With DFT (r2SCAN), we obtain for Br on F's site in rhombohedral YOF [R-3m] (remark: this charge state isn't settled) a d<sub>min</sub>(Br–Y), q = -2 of 2.64 Å and a Δr(Br) from the lattice site, q = -2 of 0.30 Å.